Co<sub>2</sub>Pd<sub>2</sub>Ni [R3m], (11-20) face, 5.2 Å slab; HSE06 (remark: doubtful: the run may have ended in a false, metastable or unconverged electronic or spin state); work function φ: 4.48 eV
MgWRh<sub>2</sub> [P4/mmm], (110) face, 6.1 Å slab; HISS; work function φ: 4.46 eV
AgCu<sub>2</sub>AuSn<sub>2</sub> [Cmcm], (010) face, 18.9 Å slab; HISS (remark: doubtful); work function φ: 4.60 eV
Y<sub>5</sub>Ru<sub>4</sub>Ni [P4/mmm], (101) face, 6.6 Å slab; LDA; work function φ: 3.08 eV